Computed values

At the PBE0-D3(BJ)//ωB97X-D3(BJ) level, the gas-phase dissociative electron attachment e⁻ + Al(allyl)3 → Al(allyl)2 + allyl⁻ (remark: not checked against measurements) shows a 0 K thermochemical threshold energy of 2.12 eV.
According to PBEsol + non-self-consistent spin-orbit coupling, a free-standing 0.68 nm thick (111) film of Pt [Fm-3m] (3 atomic layers, 300 K, current along [10-1]) (remark: not checked against measurements) has a ballistic conductance divided by width (Gb/W) of 14.0 G₀/nm, a Sharvin conductance per unit area of 1.60 ×10¹⁵ S/m², a ballistic conductance per unit area normalised by its bulk value of 0.909 and a (σ/τ)/(σ/τ)_bulk at equal constant τ of 0.879.
At the transition-state theory on HSE06-D3(BJ)//r2SCAN+rVV10 level, the reaction O-H* + Ru(EtCp)2 → O-Ru(EtCp)* + EtCpH (Ru(EtCp)2 = bis(ethylcyclopentadienyl)ruthenium) at a full inhibitor layer of butanethiol (bound by BuSH + OH* → C4H9S* + H2O; 3.0 per nm²), less one molecule per cell, on hydroxylated ZrO2(-111) in the monoclinic phase, with 4.5 bridging OH/nm² (supercell area 1.33 nm², p_gas = 10 Pa) (remark: not checked against measurements; from a constrained structure, not a true saddle; with estimated vibrations) shows an activation energy of the reaction from the adsorbed state, from the local Arrhenius slope at 250 °C of 2.80 eV, a common logarithm of the forward reaction rate coefficient (per second, from the adsorbed state) at 250 °C of -14.5 and a log10 γ (γ = reaction probability per collision) at 250 °C of -21.2.
At the harmonic transition-state theory on optB88-vdW//rev-vdW-DF2 level, the reaction Ru(PhEt)* + O* → Ru* + cyclo[C(CH2CH3)(O)CHCHCHCHCH]* on Ru(0001) (PhEt: ethylbenzene) (remark: the same calculation in rev-vdW-DF2 missed its lab check on barriers; only an estimate, as no saddle converged) shows a log10 of the forward rate constant in s⁻¹ at 200 °C, per site at unit coverages of -11.3, a log10 of the forward rate constant in s⁻¹ at 300 °C, per site at unit coverages of -7.4, a log10 of the forward rate constant in s⁻¹ at 400 °C, per site at unit coverages of -4.6 and a log₁₀(k_−1/s⁻¹), reverse step, per site with θ = 1 for each reacting adsorbate, T = 300 °C of 3.6.
According to transition-state theory on r2SCAN+rVV10, the reaction Si-O + NH3 → Si-NH2 + H-O of one molecule with one Si-O bond in borophosphosilicate glass with three B and two P to 14 Si (modelled as Si28B6P4O75) (at one 1.63 Å bond picked for a low transition state, with the attacked Si bonded to 4 O, and the leaving O to 1 P and 1 Si at an angle of 151° to the bond) (remark: not checked against measurements; the glass is a bond-switching model; rough, as the saddle's unstable mode wasn't resolved; no tunnelling or back reaction) has a log10 of the pre-exponential factor in s⁻¹ at 25 °C, including the zero-point contribution of 13.1, a log10 of the rate constant in s⁻¹ from the pre-reaction complex at 400 °C of 8.1, a reaction rate per bond at 400 °C in equilibrium with a gas reservoir at 1 bar (log10 of the value in s⁻¹) of 3.2, a log10 of the pre-exponential factor in s⁻¹ at 400 °C, including the zero-point contribution of 12.9, a log10 of the rate constant in s⁻¹ from the pre-reaction complex at 900 °C of 10.1 and a reaction rate per bond at 900 °C in equilibrium with a gas reservoir at 1 bar (log10 of the value in s⁻¹) of 4.0.
At the r2SCAN ΔSCF on r2SCAN+rVV10 geometries level, a C atom (in C6H20Hf2N3O3; bonded to 3 H and N; one of 6 alike) of the adsorbed product of the step Hf-O-H* + Hf(NMe2)4 → Hf-O-Hf(NMe2)3* + HNMe2 (earlier: HfCl4 binds at O-H and loses Cl as HCl, then H2O replaces the grafted group's Cl with OH, releasing HCl (three times)) on α-cristobalite SiO2(101) with 4.9 single silanols per nm² (coverage 0.61 per nm²) (remark: its lab check passed, but had no case like this; the product may have lower forms) shows a C 1s binding energy (referenced to the vacuum level of the adsorbate-free surface, calibrated to one measured line) of 290.73 eV.
At the r2SCAN+rVV10 level, the monoclinic P21/c phase of Hf0.5Zr0.5O2 with 1.56% uncompensated vacancies on the O sublattice (film constrained in plane to the (111) net of the polar phase, biaxially strained by -2%, own lowest-energy orientation, alloy modeled by one Hf16Zr16O63 SQS) (remark: the monoclinic phase is strongly distorted) shows a cell volume normalized per cation site of 34.46 Å³ and a σin-plane, mean (+ tensile, − compressive) of -2.7 GPa.
At the LAK ΔSCF on r2SCAN geometries level, a Hf atom (bonded to 7 O at 2.02 to 2.32 Å; 3.1 Å from the defect's centre; 3.1 Å into the amorphous HfO2 from the electrode's outer plane) at Al on N's site (0.7 Å outside the electrode's outer plane) in a stack of amorphous HfO2 between TiN(001) electrodes with 5.2 more O per nm² (remark: atoms' shifts narrowly missed their lab check; one small model of the interface; the stack has a lower, rebuilt form; includes a wider rearrangement of the stack; atoms move off their sites; the shift's zero is unsure by a few tenths of an eV; the frozen core made Hf's shifts 21% too large in test molecules) shows a Hf 4f core-level shift relative to the mean binding energy 3 to 5.5 Å from the metal in defect-free amorphous HfO2 of 0.22 eV.
At the transition-state theory on r2SCAN+rVV10 level, MoCl5 adsorbed on a full inhibitor layer of C6H6 (bound by C6H6 → C6H5* + ½ H2; 2.6 per nm²) on bare Mo(110) surface (in-plane cell area 1.54 nm²) (remark: not checked against measurements; the adsorbed precursor is ionized, so this holds only at about one per cell; with estimated vibrations) shows a molecular desorption activation energy from the local Arrhenius slope at 400 °C of 1.77 eV, a log10 of the prefactor of molecular desorption in s⁻¹ at 400 °C of 16.8, a log10 k_des (k_des in s⁻¹) for desorption of the intact molecule at 250 °C of -0.2, a log10 k_des (k_des in s⁻¹) for desorption of the intact molecule at 400 °C of 3.6 and a log10 k_des (k_des in s⁻¹) for desorption of the intact molecule at 550 °C of 6.0.
According to ωB97M-V on a saddle from the learned potential OrbMol-v2, the homogeneous gas-phase silylation step IrCl(CO)3 + Si2H6 → Ir(SiH3)(CO)3 + SiH3Cl (remark: not checked against measurements; DFT didn't confirm this saddle) has a relative electronic energy ΔE of the singlet TS (separated reactants as zero) of 39.3 kJ mol⁻¹.
At the r2SCAN on r2SCAN+rVV10 geometries level, intact adsorbed SiHCl3 on pristine Ir(111) (surface coverage 0.98 nm⁻²) (remark: partly dissociated, with a bond stretched by over 18%; at best metastable, as a reacted form is lower) shows a work function (WF) of the surface with the adsorbed species of 5.28 eV.
At the LAK on r2SCAN geometries level, an O atom (bonded to 2 In and 1 Zn; 2.59 Å from the defect) at an O vacancy holding two H (charge 0; as two H on metals; the missing O was bonded to 4 In; nearest metals In at 2.1 Å, In at 2.3 Å, In at 2.3 Å, In at 2.5 Å and Zn at 3.5 Å) in low-density amorphous InGaZnO4 (5.53 g/cm³) (remark: such values missed their lab check; a learned potential made the glass; the structure isn't a minimum in HSE06) shows a ¹⁷O quadrupole coupling constant (C_Q) of 4.00 MHz.
According to r2SCAN+rVV10, cobalt replacing cadmium (CoCd) in hexagonal cadmium sulfide has a number of unpaired spins in charge state +1 of 4, a number of unpaired spins in charge state 0 of 3, a Co site-projected magnetic moment inside the PAW augmentation sphere, defect charge +1 of 2.64 Bohr magnetons and a Co site-projected magnetic moment inside the PAW augmentation sphere, defect charge 0 of 2.46 Bohr magnetons.
According to RPBE//r2SCAN+rVV10, the etch step *AlBr + *Br → AlBr2(g) (the Al is an adatom, and takes Br from the terrace) on (111) surface of aluminum carrying 0.9 Br per nm² on the terrace (1.10 nm² slab cell) (remark: not checked against measurements) has a reaction energy to the adsorbed products, before desorption of -0.24 eV.
According to r2SCAN molecular dynamics, the recoil ejection of SiF from the surface of Si0.5Ge0.5(100)-(2×1), with one H on each dimer atom, then modified (H replaced by F: 1.6 per nm²) (kick along the outward normal to the group SiF as a whole, which has 3 Si-Ge bonds to the surface and whose Si lies 1.53 Å below the highest atom, 1.22 nm² cell at 0 K, one trajectory after a recoil of 7.469 eV) has a SiF displacement along the outward normal at t = 110.8 fs of 3.52 Å, a SiF displacement along the outward normal at t = 139.3 fs of 4.01 Å and a SiF displacement along the outward normal at t = 173.8 fs of 4.52 Å.
According to PBE0-D3(BJ)//ωB97X-D3(BJ), gaseous GaMe3(OMe2) (name: (dimethyl ether)trimethylgallium) (remark: not checked against measurements; the ion is at best metastable) has a vertical electron detachment energy of the weakly bound anionic fragment complex of 0.76 eV.